{"formula": "ZnGaInO₄", "sg": "P2/m", "case": "V_Zn, Ga and Zn ordered in rows, charge +1, spin 1/2, about C1 symmetry, nucleus: In with 6 O at 2.15 to 2.25 Å, 3.97 Å from the atom with the most spin", "xc": "PBEsol on HSE06 geometries", "remark": "the state is in doubt; the isotropic part lacks core polarization", "isotropic part of the ¹¹⁵In hyperfine interaction [MHz]": -5.98, "¹¹⁵In dipolar hyperfine coupling T (A∥ = A_iso + 2T) [MHz]": 0.30}
{"formula": "bixbyite In2O3", "sg": "Ia-3", "case": "N on O's site next to interstitial H, charge +1, spin 1/2, about C1 symmetry, nucleus: In with 4 O at 2.07 to 2.23 Å and 1 N at 2.15 Å, 2.15 Å from the atom with the most spin", "xc": "DD-PBE0 on HSE06 geometries", "remark": "this charge is never the stable one; the isotropic part lacks core polarization", "isotropic part of the ¹¹⁵In hyperfine interaction [MHz]": -200, "¹¹⁵In dipolar hyperfine coupling T (A∥ = A_iso + 2T) [MHz]": -3.66}